According to r²SCAN, Ti2BC in #63 has an energy of formation of -0.95 eV per atom.
According to r²SCAN, V5S6 in #182 has an energy of formation of -1.19 eV per atom.
According to r2SCAN+U, copper(II) metavanadate in #2 (remark: the magnetic order is undecided) has a net moment of 0.11 μB per atom.
At the r2SCAN+rVV10 level, Mg10MnBi6Te2 in P3m1 shows a bulk modulus of 34 GPa.